Simulation summary

α-alumina, substitutional Ta impurity at the Al site, charge -1, spin 3/2, about C3 symmetry, nucleus: O with 4 Al at 1.85 to 2.00 Å, 3.23 Å from the atom with the most spin, mean of 3 alike by r2SCAN on HSE06 geometries -> quadrupole coupling eQVzz/h of ¹⁷O 2.17 MHz, net spin on the atom (in its Voronoi cell) 0.016 electrons
monoclinic hafnium oxide (P21/c), pair made of a substitutional Sc impurity at the Hf site and a substitutional N impurity at the O site, charge -1, spin 1/2, on the O site with 4 Hf at a mean 2.20 Å, about C1 symmetry, nucleus: O with 4 Hf at 2.12 to 2.29 Å, 2.61 Å from the atom with the most spin by DD-PBE0 on HSE06 geometries (remark: this charge is never the stable one; the sign means little, as η is near 1) -> quadrupole coupling eQVzz/h of ¹⁷O -0.70 MHz
alpha-quartz SiO2 (P3221), Os on Si's site, charge -1, spin 3/2, about C2 symmetry, nucleus: O with 2 Si at 1.60 to 1.62 Å, 4.36 Å from the atom with the most spin, mean of 2 alike by r2SCAN on HSE06 geometries -> quadrupole coupling eQVzz/h of ¹⁷O -4.75 MHz, net spin on the atom (in its Voronoi cell) 0.003 electrons
m-zirconia, pair made of a substitutional Sr impurity at the Zr site and a substitutional Nb impurity at the Zr site, charge -2, spin 1/2, about C1 symmetry, nucleus: O with 3 Zr at 2.07 to 2.34 Å and 1 Nb at 2.29 Å, 2.29 Å from the atom with the most spin by r2SCAN on HSE06 geometries (remark: the sign means little, as η is near 1) -> quadrupole coupling eQVzz/h of ¹⁷O -1.19 MHz
HfZrO4 (Pc), Al on Hf's site next to interstitial H, polar orthorhombic phase, Hf and Zr in alternate (001) planes, charge -1, spin 1/2, about C1 symmetry, nucleus: O with 2 Hf at 2.13 to 2.26 Å and 2 Zr at 2.15 to 2.21 Å, 2.21 Å from the atom with the most spin by HSE06 (remark: this charge is never the stable one; the sign means little, as η is near 1) -> quadrupole coupling eQVzz/h of ¹⁷O 1.08 MHz, field-gradient asymmetry η 0.94
anatase titanium dioxide (I41/amd), substitutional vanadium impurity at the Ti site, charge +2, spin 1/2, about C1 symmetry, nucleus: O with 3 Ti at 1.91 to 2.00 Å, 2.72 Å from the atom with the most spin, mean of 2 alike by r2SCAN on HSE06 geometries (remark: a lower, rearranged state exists; the sign means little, as η is near 1) -> quadrupole coupling eQVzz/h of ¹⁷O -0.97 MHz